r2SCAN-D4//ωB97X-D3(BJ) run on gas-phase dissociative ionization e⁻ + ZnMe(SiMe3) → Zn(SiMe3)⁺ + CH3 + 2 e⁻ (remark: not checked against measurements) finished: thermochemical threshold energy at 0 K = 8.81 eV
CCSD(T)//ωB97X-D3(BJ) run on gas-phase dissociative ionization e⁻ + ReO3Me → ReO2Me + O⁺ + 2 e⁻ (remark: not checked against measurements) finished: thermochemical threshold energy at 0 K = 20.06 eV
ωB97M-V//r2SCAN+rVV10 run on methylated amorphous SiO2 (a model of SiOCH), with 2.8 Si-CH3 and 1.4 OH per nm², reaction O-H* + Ru(EtCp)(dmpd) → O-Ru(EtCp)* + Hdmpd (Ru(EtCp)(dmpd) = (2,4-dimethylpentadienyl)(ethylcyclopentadienyl)ruthenium) at a full inhibitor layer of bis(dimethylamino)dimethylsilane (bound by SiMe2(NMe2)2 + H* → SiC4H12N* + C2H7N; 0.7 per nm²), 1.45 nm² cell (remark: not checked against measurements; one patch of a glass that a learned potential made; the slab may have a lower form; the top may be a constrained point on the way into the layer) finished: transition-state energy (relative to the separated reactants) = 1.12 eV, shift of the transition-state energy by the inhibitor (inhibited less uninhibited surface, each at its best site) = 0.69 eV
DFT (LDA) run on wz-GaN with a cation-site Y concentration of 8.33%, (0001) film at -2% biaxial strain, one quasi-random Ga44Y4N48 cell (remark: not checked against measurements) finished: lattice constant a = 3.142 Å, lattice constant c = 5.243 Å
DFT-r2SCAN run on β-Si3N4 (P63/m), C on Si's site next to P on Si's site, charge -1, C1 symmetry, local vibrational mode: the 2nd highest of 5, mainly a stretch of N-C, in a phonon gap finished: share of the mode's kinetic energy (on an N 1.53 Å from the defect's C) = 0.28, share of the mode's kinetic energy (on the defect's C) = 0.11, share of the mode's kinetic energy (on a nearby N) = 0.07, share of the mode's kinetic energy (on an N 1.70 Å from the defect's P) = 0.05, share of the mode's kinetic energy (on an N 1.52 Å from the defect's C) = 0.03, share of the mode's kinetic energy (on an N 1.51 Å from the defect's C) = 0.03
detailed balance with unit sticking on rev-vdW-DF2 run on CH3NH2 adsorbed on the Si-terminated Mo3Si(110) surface (remark: this method missed its lab check on binding energies) finished: log10 of the desorption rate constant in s⁻¹ (200 °C) = 4.3, log10 of the desorption rate constant in s⁻¹ (300 °C) = 6.5, log10 of the desorption rate constant in s⁻¹ (400 °C) = 8.0
RPBE//rev-vdW-DF2 run on TiSi(210) surface reaction TiCl4* → TiCl3* + Cl* (Si-terminated slab, cell edges b < c < a) (remark: this method puts whole depositions too far uphill) finished: reaction energy (each species adsorbed separately) = -0.27 eV
rev-vdW-DF2 on r2SCAN+rVV10 geometries run on AlN in non-crystalline form, reaction Al-N + H2 → Al-H + H-N of one molecule with one Al-N bond, at one 1.9 Å bond picked as typical, with the attacked Al bonded to 4 N, and the leaving N to 4 Al at angles of 112°, 116° and 121° to the bond (remark: not checked against measurements; a learned potential made the glass; the search is unsure in glasses with a metal) finished: energy of the molecule beside the bond before it reacts (relative to the free gas and the empty glass) = 1.20 eV
r2SCAN+rVV10 run on clean molybdenum (110) surface, reaction Ru(EtCp)(NC4H4) → C11H12NRu* + H* (by C-H scission; Ru(EtCp)(NC4H4) = (ethylcyclopentadienyl)(pyrrolyl)ruthenium), 1.12 nm² cell finished: Bader charge of the reacting Mo atom at the transition state = 0.34 e, Bader charge of the reacting C atom at the transition state = -0.36 e, Bader charge of the reacting H atom at the transition state = -0.16 e
rev-vdW-DF2//r2SCAN+rVV10 run on clean copper (111) surface, bis(ethylcyclopentadienyl)ruthenium adsorbed on a full inhibitor layer of HCOOH (bound by HCOOH → CHO2* + ½ H2; 6.7 per nm²), less one molecule per cell,, 1.48 nm² cell (remark: not checked against measurements) finished: molecular adsorption energy (negative if bound) = -0.84 eV
DFT-r2SCAN run on N_O defect in a-In-Ga-Zn-O with a cation ratio of In:Ga:Zn = 1:2:1, mean over sites, Fermi level at the conduction band minimum, against ½N2 and ½O2 (remark: a learned potential made the glass; not checked against measurements, and a related check on crystals missed) finished: formation energy (charge +1) = 5.42 eV, formation energy (charge -1) = 3.89 eV
r2SCAN+rVV10//rev-vdW-DF2 run on AlH(CH3)Cl adsorbed on the Al-terminated RuAl(100) surface (remark: the same calculation in rev-vdW-DF2 missed its lab check) finished: adsorption energy (negative if bound) = -2.49 eV, formation energy (against Al(s), CH4(g), HCl(g) and H2(g)) = -2.44 eV